Formula, Case, Method, Remark, Result
4-formula-unit perovskite SrTiO3 cell containing 1 Zn and 2 Nb in place of Ti atoms, "most favorable arrangement found, cell and ions relaxed, space group P1, referred to pseudo-cubic axes a ≤ b ≤ c", PBEsol on r2SCAN+rVV10 geometries, not checked against measurements, average oxygen Born charge along a -2.82 e; average Born effective charge of O along the b axis -2.81 e; ⟨Z*cc⟩ of O -2.80 e
a-InGaZnO4 obtained at a quenching rate of 270 K ps⁻¹, "Zn atom (bonded to 4 O; 3.96 Å from the defect) at interstitial H (charge +1; as a hydroxyl; nearest metals Ga at 2.5 Å, Zn at 2.5 Å, Ga at 2.7 Å, Ga at 3.4 Å and In at 3.4 Å)", DFT (r2SCAN), such values missed their lab check; a learned potential made the glass, ⁶⁷Zn quadrupolar coupling constant C_Q -17.0 MHz; quadrupole asymmetry parameter η 0.61